Calculated properties

InGaZnO4 quenched into the amorphous state at 270 K ps⁻¹, O atom (bonded to 2 In, 1 Ga and 1 Zn at 1.90 to 2.25 Å), defect-free, melt-quenched sample 8 | LAK on r2SCAN geometries (remark: such values missed their lab check; a learned potential made the glass) | ¹⁷O QCC (C_Q) 3.66 MHz